First-principles data

According to scalar-relativistic PBE0, the N + S system (two neutral atoms in free space) (lowest state identified, atoms colliding head-on, vs. initial relative kinetic energy) (remark: not checked against measurements) has an apsis of the collision at 1000 eV of 0.3173 Å and an apsis of the collision at 3000 eV of 0.1873 Å. According to scalar-relativistic CCSD(T), the He + Lu system (two neutral atoms in free space) (lowest state identified, atoms colliding head-on, vs. initial relative kinetic energy) (remark: not checked against measurements) has an apsis of the collision at 3 eV of 1.508 Å, an apsis of the collision at 10 eV of 1.209 Å, an apsis of the collision at 30 eV of 0.933 Å, an apsis of the collision at 100 eV of 0.659 Å, an apsis of the collision at 300 eV of 0.4649 Å and an apsis of the collision at 1000 eV of 0.2936 Å. According to scalar-relativistic PBE0, the F + Br system (two neutral atoms in free space) (lowest state identified, atoms colliding head-on, vs. initial relative kinetic energy) (remark: not checked against measurements) has an apsis of the collision at 1000 eV of 0.4296 Å and an apsis of the collision at 3000 eV of 0.2806 Å. At the scalar-relativistic LDA level, an isolated pair of neutral Kr and Mo atoms (lowest electronic state found, head-on collision, by centre-of-mass energy) (remark: not checked against measurements) shows an apsis of the collision at 1 eV of 2.313 Å, an apsis of the collision at 3 eV of 2.015 Å, an apsis of the collision at 10 eV of 1.717 Å, an apsis of the collision at 30 eV of 1.451 Å, an apsis of the collision at 100 eV of 1.153 Å and an apsis of the collision at 300 eV of 0.896 Å. At the scalar-relativistic LDA level, an isolated pair of neutral Sn and Xe atoms (lowest electronic state found, head-on collision, by centre-of-mass energy) (remark: not checked against measurements) shows an apsis of the collision at 1 eV of 2.432 Å, an apsis of the collision at 3 eV of 2.217 Å, an apsis of the collision at 10 eV of 1.920 Å, an apsis of the collision at 30 eV of 1.617 Å, an apsis of the collision at 100 eV of 1.281 Å and an apsis of the collision at 300 eV of 1.009 Å. At the scalar-relativistic Hartree-Fock level, the H + La system (two neutral atoms in free space) (lowest state identified, atoms colliding head-on, vs. initial relative kinetic energy) (remark: not checked against measurements) shows an apsis of the collision at 1000 eV of 0.217 Å and an apsis of the collision at 3000 eV of 0.1161 Å. At the scalar-relativistic ωB97M-V level, an isolated pair of neutral Cr and Te atoms (lowest electronic state found, head-on collision, by centre-of-mass energy) (remark: not checked against measurements) shows an apsis of the collision at 1000 eV of 0.615 Å and an apsis of the collision at 3000 eV of 0.4356 Å. At the scalar-relativistic LDA level, the F + Cu system (two neutral atoms in free space) (lowest state identified, atoms colliding head-on, vs. initial relative kinetic energy) (remark: not checked against measurements) shows an apsis of the collision at 1 eV of 1.264 Å, an apsis of the collision at 3 eV of 1.225 Å, an apsis of the collision at 10 eV of 1.130 Å, an apsis of the collision at 30 eV of 0.986 Å, an apsis of the collision at 100 eV of 0.777 Å and an apsis of the collision at 300 eV of 0.578 Å. According to scalar-relativistic PBE0, an isolated pair of neutral Ag atoms (lowest electronic state found, head-on collision, by centre-of-mass energy) (remark: not checked against measurements) has an apsis of the collision at 1 eV of 2.015 Å, an apsis of the collision at 3 eV of 1.905 Å, an apsis of the collision at 10 eV of 1.712 Å, an apsis of the collision at 30 eV of 1.487 Å, an apsis of the collision at 100 eV of 1.208 Å and an apsis of the collision at 300 eV of 0.949 Å. According to scalar-relativistic CCSD(T), an isolated pair of neutral Ba and Ir atoms (lowest electronic state found, head-on collision, by centre-of-mass energy) (remark: not checked against measurements; less sure, as one determinant describes the pair poorly) has an apsis of the collision at 1000 eV of 0.772 Å and an apsis of the collision at 3000 eV of 0.569 Å. At the scalar-relativistic ωB97M-V level, an isolated pair of neutral S and Tl atoms (lowest electronic state found, head-on collision, by centre-of-mass energy) (remark: not checked against measurements; lacks spin-orbit coupling, which matters here) shows an apsis of the collision at 1 eV of 1.818 Å, an apsis of the collision at 3 eV of 1.739 Å, an apsis of the collision at 10 eV of 1.579 Å, an apsis of the collision at 30 eV of 1.363 Å and an apsis of the collision at 100 eV of 1.087 Å. According to scalar-relativistic MP2, an isolated pair of neutral Ne and Cl atoms (lowest electronic state found, head-on collision, by centre-of-mass energy) (remark: not checked against measurements; less sure, as one determinant describes the pair poorly) has an apsis of the collision at 1000 eV of 0.3671 Å. At the scalar-relativistic ωB97M-V level, the Rb + Au system (two neutral atoms in free space) (lowest state identified, atoms colliding head-on, vs. initial relative kinetic energy) (remark: not checked against measurements) shows an apsis of the collision at 1000 eV of 0.713 Å and an apsis of the collision at 3000 eV of 0.520 Å. According to scalar-relativistic PBE0, the V + Ag system (two neutral atoms in free space) (lowest state identified, atoms colliding head-on, vs. initial relative kinetic energy) (remark: not checked against measurements) has an apsis of the collision at 1000 eV of 0.601 Å and an apsis of the collision at 3000 eV of 0.4169 Å. At the scalar-relativistic CCSD(T) level, the Ru + Pd system (two neutral atoms in free space) (lowest state identified, atoms colliding head-on, vs. initial relative kinetic energy) (remark: not checked against measurements) shows an apsis of the collision at 30 eV of 1.389 Å, an apsis of the collision at 100 eV of 1.138 Å, an apsis of the collision at 300 eV of 0.916 Å, an apsis of the collision at 1000 eV of 0.694 Å and an apsis of the collision at 3000 eV of 0.4947 Å. According to scalar-relativistic MP2, the Ge + Os system (two neutral atoms in free space) (lowest state identified, atoms colliding head-on, vs. initial relative kinetic energy) (remark: not checked against measurements; lacks spin-orbit coupling, which matters here) has an apsis of the collision at 1 eV of 1.730 Å, an apsis of the collision at 3 eV of 1.677 Å, an apsis of the collision at 10 eV of 1.554 Å and an apsis of the collision at 100 eV of 1.123 Å. At the scalar-relativistic LDA level, an isolated pair of neutral Sc and Ga atoms (lowest electronic state found, head-on collision, by centre-of-mass energy) (remark: not checked against measurements) shows an apsis of the collision at 1 eV of 1.874 Å, an apsis of the collision at 3 eV of 1.739 Å, an apsis of the collision at 10 eV of 1.503 Å, an apsis of the collision at 30 eV of 1.258 Å, an apsis of the collision at 100 eV of 0.985 Å and an apsis of the collision at 300 eV of 0.736 Å. At the scalar-relativistic PBE0 level, the Na + Ag system (two neutral atoms in free space) (lowest state identified, atoms colliding head-on, vs. initial relative kinetic energy) (remark: not checked against measurements) shows an apsis of the collision at 1000 eV of 0.502 Å and an apsis of the collision at 3000 eV of 0.3322 Å. According to scalar-relativistic ωB97M-V, an isolated pair of neutral S and Xe atoms (lowest electronic state found, head-on collision, by centre-of-mass energy) (remark: not checked against measurements) has an apsis of the collision at 1000 eV of 0.586 Å and an apsis of the collision at 3000 eV of 0.3927 Å. According to scalar-relativistic r²SCAN, the He + Ga system (two neutral atoms in free space) (lowest state identified, atoms colliding head-on, vs. initial relative kinetic energy) (remark: not checked against measurements) has an apsis of the collision at 1000 eV of 0.2272 Å and an apsis of the collision at 3000 eV of 0.128 Å. At the scalar-relativistic Hartree-Fock level, an isolated pair of neutral P and As atoms (lowest electronic state found, head-on collision, by centre-of-mass energy) (remark: not checked against measurements) shows an apsis of the collision at 1 eV of 1.692 Å, an apsis of the collision at 3 eV of 1.610 Å, an apsis of the collision at 10 eV of 1.452 Å, an apsis of the collision at 30 eV of 1.244 Å, an apsis of the collision at 100 eV of 0.958 Å and an apsis of the collision at 300 eV of 0.714 Å. At the scalar-relativistic r²SCAN level, the V + Cd system (two neutral atoms in free space) (lowest state identified, atoms colliding head-on, vs. initial relative kinetic energy) (remark: not checked against measurements; r2SCAN's free V atom has a configuration that isn't the lowest in CCSD(T)) shows an apsis of the collision at 1 eV of 2.161 Å, an apsis of the collision at 3 eV of 1.955 Å, an apsis of the collision at 10 eV of 1.659 Å, an apsis of the collision at 30 eV of 1.381 Å and an apsis of the collision at 100 eV of 1.079 Å. According to scalar-relativistic CCSD(T), the Cu + Hg system (two neutral atoms in free space) (lowest state identified, atoms colliding head-on, vs. initial relative kinetic energy) (remark: not checked against measurements) has an apsis of the collision at 1 eV of 2.051 Å, an apsis of the collision at 3 eV of 1.883 Å, an apsis of the collision at 10 eV of 1.650 Å, an apsis of the collision at 30 eV of 1.413 Å, an apsis of the collision at 100 eV of 1.143 Å and an apsis of the collision at 300 eV of 0.898 Å. According to scalar-relativistic ωB97M-V, the Cr + Zn system (two neutral atoms in free space) (lowest state identified, atoms colliding head-on, vs. initial relative kinetic energy) (remark: not checked against measurements) has an apsis of the collision at 1 eV of 2.060 Å, an apsis of the collision at 3 eV of 1.834 Å, an apsis of the collision at 10 eV of 1.538 Å, an apsis of the collision at 30 eV of 1.259 Å, an apsis of the collision at 100 eV of 0.973 Å and an apsis of the collision at 300 eV of 0.735 Å.